Computed values

Formula  Symmetry  Method  Remark  Result
CsCdAsO4  P21/m  r²SCAN  -  one-dimensional r.m.s. amplitude of vibration of cesium atoms at 0 K 0.049 Å; one-dimensional r.m.s. amplitude of vibration of cadmium atoms at 0 K 0.042 Å; one-dimensional r.m.s. amplitude of vibration of arsenic atoms at 0 K 0.041 Å; one-dimensional r.m.s. amplitude of vibration of oxygen atoms at 0 K 0.067 Å
GeMgSr  Pnma  r2SCAN + spin-orbit coupling  The undoped crystal's own electrons and holes change the coefficient by 10 μV/K or more up to 10¹⁹ per cm³ at 600 K and up to 10²⁰ at 900 K, and the second set's often at heavier doping and lower temperature too. Those values, of which some even have their sign reversed, hang on the gap, and on giving electrons and holes the same relaxation time. r2SCAN usually makes a gap too narrow. HSE06 gives these bands a gap of 0.35 eV  intrinsic c-axis conductivity normalised by the relaxation time τ at 300 K 0.0045 ×10¹⁸ per Ω m s; intrinsic c-axis conductivity normalised by the relaxation time τ at 600 K 0.23 ×10¹⁸ per Ω m s; intrinsic c-axis conductivity normalised by the relaxation time τ at 900 K 1.3 ×10¹⁸ per Ω m s